Relaxed structures from a DFT study of these cases:
- a bilayer of WSSe (S-W-Se from the bottom) on WSSe (Se-W-S from the bottom) in AbA BcB stacking; under a vertical pressure of 8 GPa, sites lettered from the bottom, anions in capitals
- a bilayer of WSSe (S-W-Se from the bottom) on WSSe (Se-W-S from the bottom) midway between AbA BcB and AbA CaC stacking; under a vertical pressure of 8 GPa, sites lettered from the bottom, anions in capitals
- a bilayer of WSSe (S-W-Se from the bottom) on WSSe (Se-W-S from the bottom) in AbA AbA stacking; under a vertical pressure of 8 GPa, sites lettered from the bottom, anions in capitals
- a bilayer of WSSe (S-W-Se from the bottom) on WSSe (Se-W-S from the bottom) sliding from AbA BcB to AbA CaC stacking; under a vertical pressure of 8 GPa, sites lettered from the bottom, anions in capitals
- a bilayer of WSSe (S-W-Se from the bottom) on WSSe (Se-W-S from the bottom) with its upper layer shifted 1/6 of the cell's long diagonal from AbA AbA stacking; under a vertical pressure of 8 GPa, sites lettered from the bottom, anions in capitals
- a bilayer of WSSe (S-W-Se from the bottom) on WSSe (Se-W-S from the bottom) with its upper layer shifted 5/12 of the cell's long diagonal from AbA AbA stacking; under a vertical pressure of 8 GPa, sites lettered from the bottom, anions in capitals

They can include metastable forms, forms that only their symmetry keeps from distorting, and reference structures, such as a clean host or a free molecule. Many lattices were held, and may come from another functional.

A free-standing sheet (2 S, 2 Se and 2 W atoms), relaxed in r2SCAN+rVV10 under a vertical pressure of 8 GPa:
6
Lattice="2.803 -1.6183 0 2.803 1.6183 0 0 0 24" pbc="T T F"
Se 0 0 7.234
W 1.869 0 8.912
S 0 0 10.425
S 0 0 13.575
W 1.869 0 15.088
Se 0 0 16.766

A free-standing sheet (2 S, 2 Se and 2 W atoms), relaxed in r2SCAN+rVV10 with the layers' lateral shift held under a vertical pressure of 8 GPa:
6
Lattice="2.803 -1.6183 0 2.803 1.6183 0 0 0 24" pbc="T T F"
Se 0.012 0 7.362
W 1.87 0 9.04
S 5.593 0 10.552
S 0.947 0 13.448
W 2.801 0 14.96
Se 0.923 0 16.638

A free-standing sheet (2 S, 2 Se and 2 W atoms), relaxed in r2SCAN+rVV10 under a vertical pressure of 8 GPa:
6
Lattice="2.803 -1.6183 0 2.803 1.6183 0 0 0 24" pbc="T T F"
Se 0 0 7.515
W 1.869 0 9.191
S 0 0 10.705
S 1.869 0 13.296
W 3.737 0 14.807
Se 1.869 0 16.485

A free-standing sheet (2 S, 2 Se and 2 W atoms), relaxed in r2SCAN+rVV10 with the layers' lateral shift held under a vertical pressure of 8 GPa:
6
Lattice="2.803 -1.6183 0 2.803 1.6183 0 0 0 24" pbc="T T F"
Se 5.602 0 7.492
W 1.869 0 9.169
S 0.004 0 10.682
S 2.332 0 13.319
W 4.206 0 14.83
Se 2.339 0 16.508

A free-standing sheet (2 S, 2 Se and 2 W atoms), relaxed in r2SCAN+rVV10 with the layers' lateral shift held under a vertical pressure of 8 GPa:
6
Lattice="2.803 -1.6183 0 2.803 1.6183 0 0 0 24" pbc="T T F"
Se 5.605 0 7.472
W 1.869 0 9.149
S 0 0 10.662
S 2.803 0 13.338
W 4.672 0 14.851
Se 2.802 0 16.528

A free-standing sheet (2 S, 2 Se and 2 W atoms), relaxed in rev-vdW-DF2 under a vertical pressure of 8 GPa:
6
Lattice="2.8004 -1.6168 0 2.8004 1.6168 0 0 0 24" pbc="T T F"
Se 0 0 7.225
W 1.867 0 8.921
S 0 0 10.446
S 0 0 13.554
W 1.867 0 15.079
Se 0 0 16.775

A free-standing sheet (2 S, 2 Se and 2 W atoms), relaxed in rev-vdW-DF2 with the layers' lateral shift held under a vertical pressure of 8 GPa:
6
Lattice="2.8004 -1.6168 0 2.8004 1.6168 0 0 0 24" pbc="T T F"
Se 0.013 0 7.356
W 1.868 0 9.052
S 5.587 0 10.577
S 0.947 0 13.424
W 2.799 0 14.948
Se 0.922 0 16.644

A free-standing sheet (2 S, 2 Se and 2 W atoms), relaxed in rev-vdW-DF2 under a vertical pressure of 8 GPa:
6
Lattice="2.8004 -1.6168 0 2.8004 1.6168 0 0 0 24" pbc="T T F"
Se 0 0 7.516
W 1.867 0 9.21
S 0 0 10.738
S 1.867 0 13.264
W 3.734 0 14.788
Se 1.867 0 16.484

A free-standing sheet (2 S, 2 Se and 2 W atoms), relaxed in rev-vdW-DF2 with the layers' lateral shift held under a vertical pressure of 8 GPa:
6
Lattice="2.8004 -1.6168 0 2.8004 1.6168 0 0 0 24" pbc="T T F"
Se 5.596 0 7.492
W 1.867 0 9.186
S 0.005 0 10.713
S 2.329 0 13.288
W 4.201 0 14.812
Se 2.337 0 16.508

A free-standing sheet (2 S, 2 Se and 2 W atoms), relaxed in rev-vdW-DF2 with the layers' lateral shift held under a vertical pressure of 8 GPa:
6
Lattice="2.8004 -1.6168 0 2.8004 1.6168 0 0 0 24" pbc="T T F"
Se 5.6 0 7.471
W 1.868 0 9.167
S 0 0 10.692
S 2.801 0 13.308
W 4.668 0 14.833
Se 2.799 0 16.529

A free-standing sheet (2 S, 2 Se and 2 W atoms), relaxed in optB86b-vdW under a vertical pressure of 8 GPa:
6
Lattice="2.7986 -1.6158 0 2.7986 1.6158 0 0 0 24" pbc="T T F"
Se 0 0 7.222
W 1.866 0 8.919
S 0 0 10.444
S 0 0 13.556
W 1.866 0 15.081
Se 0 0 16.778

A free-standing sheet (2 S, 2 Se and 2 W atoms), relaxed in optB86b-vdW with the layers' lateral shift held under a vertical pressure of 8 GPa:
6
Lattice="2.7986 -1.6158 0 2.7986 1.6158 0 0 0 24" pbc="T T F"
Se 0.012 0 7.352
W 1.867 0 9.048
S 5.583 0 10.574
S 0.946 0 13.426
W 2.797 0 14.952
Se 0.921 0 16.648

A free-standing sheet (2 S, 2 Se and 2 W atoms), relaxed in optB86b-vdW under a vertical pressure of 8 GPa:
6
Lattice="2.7986 -1.6158 0 2.7986 1.6158 0 0 0 24" pbc="T T F"
Se 0 0 7.512
W 1.866 0 9.206
S 0 0 10.735
S 1.866 0 13.267
W 3.731 0 14.792
Se 1.866 0 16.488

A free-standing sheet (2 S, 2 Se and 2 W atoms), relaxed in optB86b-vdW with the layers' lateral shift held under a vertical pressure of 8 GPa:
6
Lattice="2.7986 -1.6158 0 2.7986 1.6158 0 0 0 24" pbc="T T F"
Se 5.592 0 7.487
W 1.866 0 9.183
S 0.005 0 10.71
S 2.328 0 13.291
W 4.199 0 14.816
Se 2.335 0 16.513

A free-standing sheet (2 S, 2 Se and 2 W atoms), relaxed in optB86b-vdW with the layers' lateral shift held under a vertical pressure of 8 GPa:
6
Lattice="2.7986 -1.6158 0 2.7986 1.6158 0 0 0 24" pbc="T T F"
Se 5.596 0 7.467
W 1.866 0 9.163
S 0.001 0 10.688
S 2.799 0 13.312
W 4.665 0 14.837
Se 2.797 0 16.533

A free-standing sheet (2 S, 2 Se and 2 W atoms), relaxed in LDA under a vertical pressure of 8 GPa:
6
Lattice="2.7634 -1.5954 0 2.7634 1.5954 0 0 0 24" pbc="T T F"
Se 0 0 7.268
W 1.842 0 8.95
S 0 0 10.463
S 0 0 13.537
W 1.842 0 15.05
Se 0 0 16.732

A free-standing sheet (2 S, 2 Se and 2 W atoms), relaxed in LDA with the layers' lateral shift held under a vertical pressure of 8 GPa:
6
Lattice="2.7634 -1.5954 0 2.7634 1.5954 0 0 0 24" pbc="T T F"
Se 0.012 0 7.406
W 1.843 0 9.088
S 5.513 0 10.602
S 0.934 0 13.399
W 2.762 0 14.912
Se 0.91 0 16.594

A free-standing sheet (2 S, 2 Se and 2 W atoms), relaxed in LDA under a vertical pressure of 8 GPa:
6
Lattice="2.7634 -1.5954 0 2.7634 1.5954 0 0 0 24" pbc="T T F"
Se 0 0 7.579
W 1.842 0 9.259
S 0 0 10.777
S 1.842 0 13.226
W 3.685 0 14.739
Se 1.842 0 16.421

A free-standing sheet (2 S, 2 Se and 2 W atoms), relaxed in LDA with the layers' lateral shift held under a vertical pressure of 8 GPa:
6
Lattice="2.7634 -1.5954 0 2.7634 1.5954 0 0 0 24" pbc="T T F"
Se 5.522 0 7.553
W 1.843 0 9.234
S 0.005 0 10.751
S 2.299 0 13.251
W 4.146 0 14.764
Se 2.306 0 16.447

A free-standing sheet (2 S, 2 Se and 2 W atoms), relaxed in LDA with the layers' lateral shift held under a vertical pressure of 8 GPa:
6
Lattice="2.7634 -1.5954 0 2.7634 1.5954 0 0 0 24" pbc="T T F"
Se 5.525 0 7.532
W 1.843 0 9.213
S 0.001 0 10.728
S 2.764 0 13.272
W 4.606 0 14.787
Se 2.762 0 16.468

A free-standing sheet (2 S, 2 Se and 2 W atoms), relaxed in r2SCAN+rVV10 with the layers' lateral shift held under a vertical pressure of 8 GPa:
6
Lattice="2.803 -1.6183 0 2.803 1.6183 0 0 0 24" pbc="T T F"
Se 2.802 1.607 7.429
W 1.869 -0.001 9.107
S 2.803 -1.606 10.619
S 2.803 0.392 13.381
W 4.672 0.406 14.893
Se 2.802 0.416 16.571
